DFT results

formula	case	theory	remark	mean length of the bonds involved in the stretch [Å]	Cartesian force constant of the bonded pair projected onto the bond axis [eV/Å²]
amorphous SiO₂ with 4.1 OH/nm²	band of the Si-O stretch of OH bonded to Si (the lower in wavenumber of 2 such; one mode per cell) at the reacting site before the step O-H* + O-Si(nPr)Cl2* → (O)2Si(nPr)Cl* + HCl (earlier: Si(nPr)Cl3 binds at O-H and loses Cl as HCl), 1.5 nm² cell	r2SCAN+rVV10	one small patch, and a learned potential made the glass	1.629	25.8